Calculated properties

DFT-r2SCAN run on monoclinic HfO2 (P21/c), Tc on Hf's site, net spin 1 μB at charge +2 and 2 μB at charge +1 finished: ΔQ (+2/+1) = 2.04 amu^½ Å, largest atomic displacement between the +2 and +1 charge states = 0.10 Å
DD-r2SCAN run on beta-Si3N4 (P63/m), sulfur substitutional on nitrogen, nitrogen site having 3 silicon neighbours, mean distance 1.74 Å, excess of spin-up over spin-down worth 1 μB at charge -2 and 0 μB at charge -3, charge -3 relaxed to a metastable form (remark: it has rearranged away from the named sites; one charge is never the lowest (negative U)) finished: ΔQ (-2/-3) = 2.46 amu^½ Å, largest atomic displacement between the -2 and -3 charge states = 0.26 Å